Compound  Theory  Remark  Bond strength (BDE, 0 K) [eV]
cleavage of the SnHF2–H bond in gas-phase SnH2F2  B2GP-PLYP-D3(BJ)//ωB97X-D3(BJ)  not checked against measurements  3.01